r²SCAN+rVV10 predicts that the (110) Mn1 Ni1 Sn1 surface [F-43m, #216] (t_film = 6.1 Å) has a net moment of 1.49 μB per atom.
r2SCAN predicts that a (100) thin film of Al8 Cu1 (≈8-Å-thick layer, film plane {110} in the underlying cubic frame, outermost Al exchanged for Co) has a net moment of 0.34 μB per atom.
r2SCAN predicts that the (100) surface of Fe2ZnAl [I-4m2] (5.4 Å film) has a net moment of 1.29 μB per atom.
PBEsol predicts that CoAu2Ga2 [P3m1] has a net moment of 0.15 μB per atom.
PBEsol gives the (100) C1 Co1 Cr2 surface [Pnma, #62] (t_film = 7.7 Å) a net moment of 0.27 μB per atom.
r2SCAN gives the (010) surface of Li2NiO3 [C2/m] (4.2 Å film) a net moment of 0.67 μB per atom.
r2SCAN predicts that ZrFe4SiGe [Cmmm] has a net moment of 1.36 μB per atom.
PBEsol gives Co3 Ir1 Mo12 [Fm-3, #202] a net moment of 0.27 μB per atom.
PBEsol gives the (100) Al6 Co2 Ni3 Pt1 surface [P2/m, #10] (t_film = 6.1 Å) a net moment of 0.00 μB per atom.
HISS gives Ag1 O6 V2 [P-1, #2] a net moment of 0.11 μB per atom.
PBEsol predicts that the (111) Co3 V1 surface [Pm-3m, #221] (t_film = 4.0 Å) (remark: doubtful) has a net moment of 0.64 μB per atom.
r2SCAN gives the (001) Cr2 Pt4 Rh3 surface [C2/m, #12] (t_film = 15.3 Å) (remark: not the ground state; doubtful) a net moment of 0.34 μB per atom.
HSE06 predicts that a (100) thin film of Al1 Co1 Ni1 Ru1 (thickness ≈ 7 Å) has a net moment of 0.91 μB per atom.
WC gives the (110) Co1 Mg1 Sc2 surface [P4/mmm, #123] (t_film = 4.4 Å) a net moment of 0.00 μB per atom.
HSE06 gives the (110) Cu1 Fe1 Hf2 surface [Fm-3m, #225] (t_film = 6.7 Å) a net moment of 0.08 μB per atom.
N12 gives a (100) thin film of Cu1 Ti1 W1 (about 8 Å thick, orientation given in the ordered crystal's axes, with silver in place of the outermost copper) a net moment of 0.01 μB per atom.